rVV10 run on MnPtS4 (P2/m) (remark: not the ground state) finished: volume = 19 Å³/atom